Computed values

1. one Ru atom on a free-standing 1H-WS2 sheet with an isolated W vacancy, adsorbed state, 80-atom supercell of the sheet: r2SCAN+rVV10 highest filled level relative to the vacuum (on the atom's side) -5.26 eV, lowest empty level relative to the vacuum (on the atom's side) -4.91 eV
2. one Pd atom on free-standing pristine monolayer 1H-MoSe2, where it lands, in a periodic sheet of 81 atoms: r2SCAN+rVV10 highest filled level relative to the vacuum (on the atom's side) -5.43 eV, lowest empty level relative to the vacuum (on the atom's side) -3.90 eV
3. single Pt atom adsorbed on a free-standing 1H-MoS2 monolayer containing one substitutional Nb at one Mo site, adsorbed state, 81-atom supercell of the sheet: r2SCAN+rVV10 highest filled level relative to the vacuum (on the atom's side) -5.78 eV, lowest empty level relative to the vacuum (on the atom's side) -5.53 eV
4. one Zn atom on an ideal, vacancy-free GaSe ML membrane (freestanding), adsorbed state, 64-atom supercell of the sheet: r2SCAN+rVV10 highest filled level relative to the vacuum (on the atom's side) -5.80 eV, lowest empty level relative to the vacuum (on the atom's side) -3.49 eV
5. isolated ruthenium atom on a free-standing hexagonal BN monolayer with a quadruple vacancy, formed by removing one N atom and the three atoms bonded to it, adsorbed state, 68-atom supercell of the sheet: HSE06+rVV10 on r2SCAN+rVV10 geometries highest filled level relative to the vacuum (on the atom's side) -6.36 eV, lowest empty level relative to the vacuum (on the atom's side) -5.11 eV
6. one Ni atom on free-standing monolayer h-BN with a single B vacancy whose 3 rim atoms are replaced by O, adsorbed state, 71-atom supercell of the sheet: r2SCAN+rVV10 highest filled level relative to the vacuum (on the atom's side) -3.32 eV, lowest empty level relative to the vacuum (on the atom's side) -1.90 eV
7. single Cu atom adsorbed on a free-standing 1H-MoS2 monolayer containing one substitutional Re at one Mo site, adsorbed state, 81-atom supercell of the sheet: HSE06+rVV10 on r2SCAN+rVV10 geometries highest filled level relative to the vacuum (on the atom's side) -4.66 eV, lowest empty level relative to the vacuum (on the atom's side) -4.03 eV
8. one Ti atom on free-standing monolayer 1H-WSe2 with two neighbouring Se vacancies in the upper face, where it lands from above, in a periodic sheet of 79 atoms: r2SCAN+rVV10 highest filled level relative to the vacuum (on the atom's side) -5.04 eV, lowest empty level relative to the vacuum (on the atom's side) -3.99 eV
9. one Na atom on an ideal, vacancy-free InSe ML membrane (freestanding), adsorbed state, 64-atom supercell of the sheet: r2SCAN+rVV10 (remark: the spin state depends on the k-mesh) highest filled level relative to the vacuum (on the atom's side) -3.63 eV, lowest empty level relative to the vacuum (on the atom's side) -3.57 eV
10. single Al atom on unsupported monolayer hexagonal BN with one B vacancy at 4% equibiaxial tensile strain, adsorbed state, 71-atom supercell of the sheet: r2SCAN+rVV10 highest filled level relative to the vacuum (on the atom's side) -6.12 eV, lowest empty level relative to the vacuum (on the atom's side) -1.10 eV
11. one Cu atom on free-standing monolayer 1H-MoSe2 with two Se vacancies, one in each face and as close as they can be, where it lands, in a periodic sheet of 79 atoms: HSE06+rVV10 on r2SCAN+rVV10 geometries highest filled level relative to the vacuum (on the atom's side) -5.21 eV, lowest empty level relative to the vacuum (on the atom's side) -4.08 eV
12. lone Sb atom on a substrate-free pristine 1H-MoSe2 single layer, adsorbed state, 81-atom supercell of the sheet: HSE06+rVV10 on r2SCAN+rVV10 geometries highest filled level relative to the vacuum (on the atom's side) -5.54 eV, lowest empty level relative to the vacuum (on the atom's side) -3.85 eV